Computed values

Pd4Sb (P-1), (010) surface / the study of adsorption in HSE06 (starting from r2SCAN's structures) / E_ads(H) from HSE06: -0.56 eV / E_ads(S) from HSE06: -0.97 eV / HSE06 adsorption energy of H relative to that of S: 0.41 eV